Simulation summary

Q: What does r²SCAN give for an isolated As solute atom in V₄AlC₃ MAX phase?
A: The solution energy of As on the C site is 3.37 eV, the C-site substitutional solution enthalpy of As at solute saturation is 4.43 eV and the relaxation volume of As on the C site is 13.1 Å^3.

Q: What does r²SCAN give for an isolated As solute atom in C2 Si1 V3 [P6₃/mmc]?
A: The solution energy of As on the C site is 2.72 eV, the C-site substitutional solution enthalpy of As at solute saturation is 3.08 eV and the relaxation volume of As on the C site is 15.4 Å^3.